First-principles data

When HfTiVN3 (C2) is calculated with LDA (VWN), the total magnetic moment per atom is 0.00 μ_B/atom.
We ran RPBE on a sheet of CrCl3 (on the lattice of CrBr3) and found that its maximum local spin moment is 3.125 Bohr magnetons.